Calculated properties

gaseous SiH3(hmds) (name: (bis(trimethylsilyl)amino)silane) was studied in G0W0@ωB97X-D3(BJ)//ωB97X-D3(BJ) (remark: not checked against measurements), where its IE of occupied level 15, numbered from the top with degenerate levels merged equals 22.0 eV, its IE of occupied level 16, numbered from the top with degenerate levels merged equals 22.8 eV, its IE of occupied level 17, numbered from the top with degenerate levels merged equals 22.9 eV and its IE of occupied level 18, numbered from the top with degenerate levels merged equals 25.5 eV.